First-principles data

Co(0001) on Zr-ended SrZrO3(010) (orthorhombic perovskite structure); r2SCAN+rVV10; interfacial spacing d 1.58 angstrom
aluminum(001)–nickel disilicide (111) interface; r2SCAN+rVV10; interfacial spacing d 1.99 angstrom